Calculated properties

formula, space group, system, theory, remark, result
SrNiGa6, P4/mmm, -, WC, doubtful: it includes the strain energy of another functional's geometry, heat of formation -0.41 eV/atom
CuBC4N4, #215, +1% biaxial strain in the (110) plane, HSE, -, volume 16.2 Å^3/atom
V4CrMn, P4/mmm, -, TPSS, -, computed energy gap 0.00 eV
HfTiO4, Pm, -, GGA-PBEsol, -, vt (polycrystal) 3.492 km s⁻¹; θD from elastic constants 537.4 K
AuInO2, #194, on the lattice of AuBiO2, r²SCAN, -, N(E) within ~0.2 eV of EF 0.260 states/eV per atom
Mg5STe4, #44, -, GGA-PBEsol, -, computed lowest direct band-gap energy E_dir 1.974 eV
SnTe2, #186, -, SCAN, -, N(E) within ~0.2 eV of EF 0.397 states/eV per atom
V5Se2S2, #12, +2.4% biaxial strain in the (001) plane, HSE12s, -, computed energy gap 0.00 eV
Ag2ZnSiSe2Te2, #5, -1% uniaxial strain along [100], r²SCAN, -, lattice parameter a 13.79 Å; unit-cell edge length b 5.857 Å; unit cell dimension c 5.797 Å; calculated density 5.594 g/cm^3; mean nearest-neighbour distance 2.473 Å; shortest Ag–neighbor distance in the first coordination shell 2.643 Å
Ba2CoCuN, #123, -, BEEF-vdW, -, heat of formation -0.29 eV/atom
La2TaNbO8, #5, +1.6% biaxial strain in the (100) plane, SCAN, -, computed energy gap 4.36 eV
C6H6S6, #14, +2.4% uniaxial strain along [010], rVV10, -, elastic strain energy 0.396 meV per atom; tension-positive uniaxial stress 0.377 GPa
Rb2NiCl5, I4mm, -, HSE, -, volume 30.9 Å^3/atom
Ti3Ni3Si2Ge, #174, on the lattice of Ti3Pd3Si2Ge, DFT-LDA, -, computed energy gap 0.00 eV
Mn3Cr5Fe3Si5, R3m, +1.5% biaxial strain in the (0001) plane, PBEsol+DMFT, -, largest persistent d-electron local moment in the paramagnet 2.711 μ_B; maximum equal-time d-shell moment 3.066 μ_B
Cu4AgGa, #65, on the lattice of Au4AgGa, HSE, -, N(E) within ~0.2 eV of EF 0.282 states/eV per atom
K2Sb2TeSe3, #1, -, DFT-LDA, -, electron effective mass m* 0.36 mₑ
SrHfN2O8, P-3, -, GGA-PBEsol, -, volume 11.4 Å^3/atom
Ni4Cd3Al, #139, on the lattice of Pd4Cd3Al, GGA-PBEsol, -, C33 77.28 GPa; C44 38.92 GPa; vt (polycrystal) 1.829 km s⁻¹; θD from elastic constants 242.3 K
In2CS, #122, +4.5% uniaxial strain along [110], HSE, -, onset energy of strong light absorption (abs. coeff. 10/μm) 3.000 eV; spectral reflectance at 589 nm 22.84 %; RI at 589 nm 2.816; Im(ñ) at 589 nm 0.192; RI at 193 nm 2.228; Im(ñ) at 193 nm 2.074
CsVSe2, #15, no spin, r²SCAN, doubtful: it includes the strain energy of another functional's geometry, energy relative to the solution obtained from ferromagnetic initial spins -41.62 meV per V atom
K3Cd2F7, I4/mmm, on the lattice of K3Zn2F7, GGA-PBEsol, -, onset energy of strong light absorption (abs. coeff. 10/μm) 5.940 eV; spectral reflectance at 589 nm 4.786 %; RI at 589 nm 1.560; Im(ñ) at 589 nm 0.000; RI at 193 nm 1.796; Im(ñ) at 193 nm 0.288
K2TeAt6, #87, -, HSE, -, calculated density 5.800 g/cm^3; mean nearest-neighbour distance 3.213 Å; lattice parameter a 8.178 Å; unit cell dimension c 12.55 Å; mean distance d_avg of the 8 nearest atoms from the K site 3.964 Å
MnZrO3, #161, -, r²SCAN, -, volume 12.1 Å^3/atom